Computed values

PBE gives a (100)-oriented surface of PtCu5 [C2/m] (12.9 Å thick film) a density of states at the Fermi level of 0.363 states/eV per atom.